DFT results

Interstitial H (charge -1; 8.4 Å into the Si from the interface; nearest its centre are H at 0.0 Å, Si at 1.7 Å and Si at 2.4 Å) in a stack of Si(110)–SiO2 interface was studied in PBEsol on HSE06 geometries (remark: atoms' shifts narrowly missed their lab check; one small model of the interface), where its initial-state Si 2p binding-energy shift caused by the defect (one atom 4.2 Å from the defect's centre) equals -0.55 eV and its initial-state Si 2p binding-energy shift caused by the defect (mean over 5 atoms 4.4 Å from the defect's centre) equals -0.26 eV.

Within PBEsol on HSE06 geometries, a Ge vacancy (charge 0; 2.1 Å into the Si0.5Ge0.5 from the interface; nearest its centre are Si at 2.0 Å, Si at 2.0 Å and Ge at 2.1 Å) in a stack of pseudomorphic Si0.5Ge0.5/Si(001) (remark: atoms' shifts narrowly missed their lab check; one small model of the interface) is found to have an initial-state Si 2p binding-energy shift caused by the defect (mean over 2 atoms 2.0 Å from the defect's centre) of 0.36 eV, an initial-state Ge 2p binding-energy shift caused by the defect (mean over 2 atoms 2.1 Å from the defect's centre) of 0.06 eV, an initial-state Si 2p binding-energy shift caused by the defect (one atom 3.5 Å from the defect's centre) of 0.32 eV, an initial-state Ge 2p binding-energy shift caused by the defect (one atom 3.5 Å from the defect's centre) of 0.09 eV, an initial-state Si 2p binding-energy shift caused by the defect (one atom 3.6 Å from the defect's centre) of 0.26 eV and an initial-state Ge 2p binding-energy shift caused by the defect (one atom 3.6 Å from the defect's centre) of 0.10 eV.